Computed values

We ran PW91 on a neutral missing zirconium atom (VZr) in AlB2-type zirconium boride (24-site supercell) and found that its density of states within about 0.4 eV of the Fermi level is 0.188 states/eV per atom.